First-principles data

[r²SCAN + harmonic transition-state theory] ordinary oxygen site in the vicinity of the interface of amorphous HfO2 on amorphous In2O3, 5.5 Å into the amorphous HfO2 from interface 2, total charge +1, reaction: O-H → H on another O, sought towards the channel's middle (remark: one path at one site in one model; the reactants have a lower arrangement; only H's modes are counted; no tunnelling; not checked against measurements): forward H/D kinetic isotope effect at 125 °C = 3.6, forward H/D kinetic isotope effect at 400 °C = 2.3